DFT results

Crystal; Space group; System; Functional; Work function [eV]
ordered Hf0.2Zr0.4Ti0.4N; I4mm; (110)-oriented surface, 8.9 Å thin film; HSE06; 1.93